DFT results

[SCAN+rVV10] yttrium chromium oxide YCr2O6 (#162), Ni on the Cr site, sublattice concentration 1/6 (remark: doubtful: it includes the strain energy of another functional's geometry): substitution energy = 3.60 eV
[r2SCAN] Sr2Ag4SbAs3 (#21), P on the As site (8-fold site), sublattice concentration 1/9: substitution energy = 0.38 eV
[r2SCAN+rVV10] Y2CN2O2 (P63/mmc), Si substituting for C, 1 in 6: substitution energy = 1.84 eV
[r2SCAN] BaLa2Co intermetallic (#160), Ru on the Co site, sublattice concentration 1/7: substitution energy = -0.89 eV